Simulation summary

compound, case, method, remark, result
low-density amorphous InGaZnO4 (4.75 g/cm³), "O atom (bonded to 1 In, 1 Ga and 1 Zn at 1.80 to 2.08 Å), non-defective cell, melt-quench realization 4", HSE06 on r²SCAN geometries, such values missed their lab check; a learned potential made the glass, ¹⁷O C_Q 5.13 MHz
amorphous Ga-Zn-O with Ga:Zn = 1:1, "O atom (bonded to 2 Ga and 1 Zn at 1.83 to 1.98 Å) (the lower in coupling of 2 such), non-defective cell, melt-quench realization 1", HSE06 on r²SCAN geometries, such values missed their lab check; a learned potential made the glass, ¹⁷O C_Q 4.71 MHz
amorphous In-Ga-Zn oxide (In:Ga:Zn = 4:2:3), "O atom (bonded to 3 In at 2.05 to 2.11 Å), defect-free, quenched sample 2", HSE06 on r²SCAN geometries, such values missed their lab check; a learned potential made the glass, ¹⁷O C_Q 6.04 MHz
amorphous In-Ga-Zn oxide (In:Ga:Zn = 2:1:2), "O atom (neighbours Ga at 1.80 Å (which has 4 O), Zn at 1.91 Å (4 O), Zn at 1.94 Å (4 O); 3.54 Å from the defect) at an O vacancy (charge +2; the missing O was bonded to 1 In and 3 Zn; nearest metals Zn at 1.8 Å, Zn at 2.7 Å, In at 3.1 Å, Zn at 3.5 Å and Ga at 3.6 Å)", HSE06 on r²SCAN geometries, "such values missed their lab check; a learned potential made the glass; includes a lasting rearrangement of the glass; the sign means little, as η is near 1", ¹⁷O C_Q -4.79 MHz; EFG asymmetry parameter η 0.97